Simulation summary

Compound  Symmetry  Method  net magnetization [Bohr magnetons per atom]
TiCo<sub>2</sub>Mn  Fm-3m, no. 225  GGA-PBE  1.2